Calculations on an isolated sheet of Cu2MoSe4 with HSE12s yield an ionization potential of 5.98 eV.
With LDA, we obtain for an isolated sheet of CrPS3Te an ionization potential of 5.62 eV.
Calculations on the (001) surface of CsTeSe3 (P21/c) (19.6 Å film) with HISS yield an ionization potential of 4.43 eV.
Calculations on an isolated sheet of Sc2O2ClBr (Pmm2) (3 layers) with r²SCAN+D3(BJ)-ATM (remark: doubtful) yield an ionization potential of 7.76 eV.
Calculations on the (11-20) surface of TlCoBiCl6 (P312) (13.4 Å film) with PBEsol yield an ionization potential of 5.51 eV.
Calculations on the (11-20) surface of MgCd2Se2Te (P3m1) (4.4 Å film) with HSEsol yield an ionization potential of 6.40 eV.
With HSE06, we obtain for a (100)-oriented film of EuZnSbF (about 8 Å thick, with Bi for the outermost Sb) an ionization potential of 3.28 eV.
With LDA, we obtain for the (100) surface of Sr2Cu2ZnO2S2 (I4/mmm) (4.0 Å film) an ionization potential of 2.53 eV.
Calculations on the (100) surface of Ag3PSe4 (Pmn21) (15.7 Å film) with r2SCAN yield an ionization potential of 5.51 eV.
Calculations on the (11-20) surface of LiSbO3 (R-3c) (10.4 Å film) with LDA yield an ionization potential of 7.68 eV.
With WC, we obtain for the (100) surface of HgTlCl (P4/nmm) (4.4 Å film) an ionization potential of 5.74 eV.
With r²SCAN+D4, we obtain for the (110) surface of YbBr2 (ytterbium(II) bromide) (Pnnm) (9.3 Å film) (remark: 4f levels left out) an ionization potential of 7.61 eV.
With r2SCAN, we obtain for the (110) surface of RbAlO2 (rubidium aluminate) (I-42d) (11.9 Å film) an ionization potential of 4.89 eV.
With r²SCAN+D3(BJ)-ATM, we obtain for an isolated sheet of TaOI2 an ionization potential of 5.28 eV.
With r²SCAN+D3(BJ), we obtain for an isolated sheet of CaFAt (P4/nmm) (2 layers) an ionization potential of 6.01 eV.
With rVV10, we obtain for an isolated sheet of SbS2 (C2/m) (2 layers) an ionization potential of 4.95 eV.